DFT results

Within r²SCAN, Ti6AgSb2 [P-62m, #189] is found to have an ab-plane electron-phonon resistivity at 300 K of 265.4 uOhm cm, a c-axis ρ_e-ph at 300 K of 32.78 uOhm cm, a λ_ep of 0.490 and a conduction-electron mean free path at 300 K of 2.479 nm.
Within rVV10, Mg4NbPN6 [Cm] (remark: doubtful) is found to have a CBM effective mass of 0.98 mₑ.
Within HSE, MgTiO3 [Cmcm] is found to have a crystal density of 4.157 g/cc, a mean nearest-neighbour (NN) spacing of 1.966 Å, a lattice constant a of 2.861 Å, a unit-cell parameter b of 9.364 Å, a lattice parameter c of 7.168 Å and a ⟨d⟩ from the Ti site to its 6 NNs of 1.954 Å. In the lab, MgTiO3 (hexagonal, R-3) shows a density of 3.85 g/cm³ (298 K).
Within GGA-PBEsol, InAl3P2Bi2 [Amm2, #38] is found to have an E_form of -0.09 eV atom⁻¹.
Sn5Ge2Si3 [R3m, #160] was studied in LAK (remark: doubtful: it includes the strain energy of another functional's geometry), where its E_form equals 0.24 eV atom⁻¹.
Mg3NiO4 [Pm-3m, #221] (ε_[110] = +1.5%, uniaxial) was studied in HSE, where its crystal density equals 4.378 g/cc, its mean nearest-neighbour (NN) spacing equals 2.086 Å, its shortest Mg–X distance (X in the first shell) equals 2.086 Å, its maximum distance from Mg to its first-shell neighbors equals 2.109 Å and its average strain perpendicular to the loading direction equals -0.299 %.
Ba2MgTeO6 [Fm-3m, #225] was studied in LDA, where its CBM effective mass equals 0.36 mₑ.
Within r²SCAN, K4ZnSb2 [R-3m, #166] ((10-10)-plane biaxial strain: +2%) is found to have a lattice constant a of 5.986 Å, a lattice parameter c of 29.40 Å, a crystal density of 2.504 g/cc, a mean nearest-neighbour (NN) spacing of 3.138 Å, a shortest Zn–X distance (X in the first shell) of 2.486 Å and a maximum distance from Zn to its first-shell neighbors of 2.486 Å.
TiAuGa [F-43m, #216] ((001)-plane biaxial strain: -1.2%) was studied in GGA-PBEsol, where its ΔE vs. the undeformed cell equals 2.301 meV atom⁻¹ and its mean in-plane stress σ_∥ (positive = tensile) equals -1.659 GPa.
Within AM05, Cs3SeO4H [P-43m, #215] (with the lattice vectors of Cs3SO4H) is found to have a frequency of the lowest Γ-point optical mode (negative values denote imaginary frequencies) of 21.87 cm⁻¹.
Within r²SCAN, Ga2Al2N3P [Cmm2, #35] ((001)-plane biaxial strain: +0.5%) is found to have a cell volume per atom of 13.0 A^3/atom.
Cd5S4Te [P3m1, #156] was studied in r²SCAN, where its calculated bandgap energy equals 0.16 eV. In the lab, CdS0.8Te0.2 (alloy, wurtzite, P63mc) shows an optical gap of 2.0 eV (film, direct allowed transition, optical transmission).